ωB97M-V//ωB97X-D3(BJ) gives gaseous W(CO)2(PH3) (name: dicarbonyl(phosphine)tungsten) (remark: not checked against measurements) an IP_vert of 7.12 eV, a vertical first electron affinity of 1.29 eV, an adiabatic electron affinity EA_ad of 1.36 eV and a VDE of the anion of 1.41 eV. HSE06 (partly with r2SCAN force constants) + T-matrix and Boltzmann transport gives Al replacing Ge (AlGe) in zinc-blende Ge0.5Si0.5 (ordered cell, defect charge -1, defect density 1e20 cm⁻³, relaxation time approximation at 300 K, scattering by free carriers not included) (remark: the same calculation in r2SCAN missed its lab check on dopants that give free carriers; the real, disordered material conducts heat much less well) a frequency up to which the spectral thermal conductivity integrates to 50% of κ_lat of 1.9 THz and a phonon MFP Λ at κ_cum/κL = 50% of 860 nm. PBE0-D3(BJ)//ωB97X-D3(BJ) predicts that the gas-phase reaction Hf(CH3O)3Cp + B(OH)(OSiH3)2 → Hf(OB(OSiH3)2)(CH3O)3 + CpH (second reactant: a molecular model of boron's hydroxyl; surface modeled: silica) (remark: not checked against measurements; another of the model's groups binds in the highest saddle, which may lie too low; part of the path wasn't followed, so the barrier may be higher) has a H(TS) − H(separated reactants) at 298 K on the singlet (S = 0) surface of 43.0 kJ mol⁻¹. ωB97M-V//PBE0-D3(BJ) predicts that the gas-phase reaction SiH2(NEt2)2 + H2O → SiH2(NEt2)(OH) + HNEt2 (remark: not checked against measurements) has a ΔH_rxn at 298 K of -39.8 kJ mol⁻¹, a reaction free energy at 298 K and 1 bar of -50 kJ mol⁻¹, a reaction free energy at 500 K and 1 bar of -59 kJ mol⁻¹ and a reaction free energy at 700 K and 1 bar of -68 kJ mol⁻¹.